DFT results

compound, symmetry, case, theory, remark, result
gaseous Zr(OMe)3⁺, -, "singlet, cation of: trimethoxozirconium", ωB97X-D3(BJ), -, ZPE correction 3.434 eV
O interstitial in an amorphous In-Ga mixed oxide (In:Ga = 3:1 by moles of metal), -, "site with a peroxide configuration at q = 0, O–Ga and O–In bonds of 1.96 and 2.20 Å on one O and 1.88 and 2.56 Å on the other, respectively", DD-PBE0, "a learned potential made the glass; not checked against measurements, and a related check on crystals missed; a single hole may be bound too weakly; one site in one model", (0/-) charge transition level below the CBM 0.59 eV; (-/2-) charge transition level below the CBM 1.40 eV; (0/-) charge transition level above the VBM 2.43 eV; (-/2-) charge transition level above the VBM 1.62 eV
ferroelectric LiNbO3, R3c, "Ta on Li's site, with the pure elements as reservoirs", rev-vdW-DF2 with HSE06 band edges, not checked against measurements, formation energy with the Fermi level at midgap -4.01 eV; q minimizing the formation energy E_f(q) at EF = Eg/2 above the VBM 4 e
adsorbate-free Au(111) surface, -, "ordered monolayer of the phosphonic acid C8H19O3P (R-PO(OH)2 → RPO3* + H2, R = octyl), coverage 3.92 molecules nm⁻², 2 per surface cell", optB88-vdW on rev-vdW-DF2 geometries, not checked against measurements; without the herringbone reconstruction, "per-molecule reaction energy ΔEr (from the uncoated surface and gaseous reactant, ΔEr < 0 favorable) 0.31 eV"
bare Co(0001) slab, -, "B atom (in B2H5; bonded to 3 H and B, and to 3 Co of the surface; one of 2 alike) of reacted B2H6 (split into B2H5 (on Co) and H (on Co)), coverage = 1.19/nm2", r2SCAN ΔSCF on r2SCAN+rVV10 geometries, not checked against measurements; other products may be lower, "B 1s core-electron binding energy shift (ΔCEBE) from B attached to 4 H and another B in an isolated B2H6 molecule, with the adsorbate-free slab's work function added -3.20 eV; initial-state term of ΔEB(B 1s) relative to B bonded to 4 H and B in gaseous B2H6 (adsorbate-free work function φ added to the surface EB) 0.54 eV; ΔBE_final-state(B 1s) relative to B bonded to 4 H and B in B2H6(g) after adding Φ of the adsorbate-free surface -3.74 eV"
non-crystalline In–Ga–Zn oxide with [In]:[Ga]:[Zn] = 2:3:1, -, "O atom (bonded to 2 In, 1 Ga and 1 Zn; 3.99 Å from the defect) at interstitial H (charge -1; as H on metal; nearest metals Ga at 1.8 Å, In at 2.0 Å, Ga at 2.8 Å, Ga at 3.0 Å and Ga at 3.2 Å)", r²SCAN, such values missed their lab check; a learned potential made the glass; usually not the lowest form at this charge, ¹⁷O C_Q -3.44 MHz; η (EFG) 0.45
fluorine-doped silicate glass (SiOF) with 7 at% F (Si36F8O68 supercell), -, "reaction Si-F + HCl → Si-Cl + HF of one molecule with one Si-F bond, r(Si–F) = 1.58 Å, one bond selected for low E_product, attacked Si CN = 1 (F) + 3 (O), leaving F CN = 1 (Si)", transition-state theory on r2SCAN+rVV10, not checked against measurements; the glass is a bond-switching model; may be several orders of magnitude too high; no tunnelling or back reaction, "log10 rate coefficient (s⁻¹, molecule already at the bond, 25 °C) -19.3; log10 of the reaction rate per bond in s⁻¹ at 25 °C, in equilibrium with the gas at 1 bar -19.6"
amorphous In-Ga-Zn oxide (In:Ga:Zn = 1:1:4), -, "In atom (neighbours O at 2.10, 2.11, 2.12, 2.16 and 2.20 Å; nearest metal Zn at 3.03 Å; 5.16 Å from the defect) at an O vacancy (charge +1; the missing O was bonded to 1 In, 1 Ga and 2 Zn; nearest metals Ga at 1.8 Å, Zn at 2.0 Å, In at 2.5 Å, Zn at 2.6 Å and Ga at 3.2 Å)", LAK on r2SCAN geometries, not checked against measurements; a learned potential made the glass; the isotropic part lacks core polarization; this form is never the stable one in HSE06, Fermi contact term for ¹¹⁵In 31.4 MHz; weakest principal hyperfine coupling to the indium-115 nucleus 30.1 MHz; middle eigenvalue of the In-115 hyperfine matrix (ordered by magnitude) 30.3 MHz; principal ¹¹⁵In hyperfine coupling constant of greatest magnitude 33.8 MHz
a-InGaZnO4 (cooling rate 270 K/ps), -, "Zn atom (bonded to 4 O at 1.90 to 2.01 Å) (the higher in coupling of 2 such), defect-free quenched configuration #5", LAK on r2SCAN geometries, such values missed their lab check; a learned potential made the glass, zinc-67 quadrupolar coupling C_Q 19.8 MHz
TaSi2, "P6_222, #180", Ru_Si, RPBE on r2SCAN geometries, not checked against measurements, heat of solution of ruthenium (references: bulk Ru and bulk Si) 1.30 eV
c-Si, -, "Sb_Si–Se_Si, N↑ − N↓ equivalent to 0 μB at q = +1 and 1 μB at q = 0", HISS, it has rearranged away from the named sites; such values missed their lab check, "Franck–Condon shift dFC in charge state +1, from the geometry of charge state 0 0.04 eV; Huang–Rhys factor on the q = +1 potential energy surface, starting from the q = 0 structure 2.0; ħΩ (charge +1, +1/0 configuration coordinate) 22 meV; Franck–Condon shift dFC in charge state 0, from the geometry of charge state +1 0.04 eV; Huang–Rhys factor on the q = 0 potential energy surface, starting from the q = +1 structure 1.8; ħΩ (charge 0, +1/0 configuration coordinate) 22 meV"
the gas-phase dissociation WOCl4(AsH3)⁺ (in loosely held pieces) → WOCl4 + AsH3⁺, -, -, ωB97M-V//ωB97X-D3(BJ), not checked against measurements; DFT may falsely share the charge between the ion's pieces, dissociation energy at 0 K 0.80 eV